Calculated properties

Q: What does r²SCAN give for Mg2CdSe2S in Cmc21?
A: The mean atomic volume is 25.8 A^3/atom.

Q: What does PET-OMat-S (machine-learned potential) give for lithium aluminum diselenide in R3̄m, no. 166?
A: The compression modulus is 48 GPa.

Task: estimate the EAM (force field) result for L11 NiCu.
Answer: mean atomic volume 11.3 A^3/atom

Q: What does GGA-PBE give for HfZr₃O₈ in Amm2, no. 38 (remark: doubtful: it includes the strain energy of another functional's geometry)?
A: The formation enthalpy is -3.55 eV atom⁻¹.